Computed values

## ZnGe5As2 (P-4m2, No. 115), temperature: 150
DFT-r2SCAN results
remark: without scattering by electrons
κ_L along the highest-κ direction at 150 K (r2SCAN, BTE): 69.05 W/(m·K)
average lattice thermal conductivity κ_L at 150 K without isotope scattering (Boltzmann transport equation, r2SCAN): 72.30 W/(m·K)
phononic thermal conductivity κ_ph parallel to the crystallographic a axis at 150 K from the BTE at the r2SCAN level: 69.05 W/(m·K)
r2SCAN lattice thermal conductivity κ_L in the b direction at 150 K from the phonon Boltzmann equation: 69.05 W/(m·K)
lattice thermal conductivity along [001] at 150 K obtained by solving the BTE with r2SCAN force constants: 50.28 W/(m·K)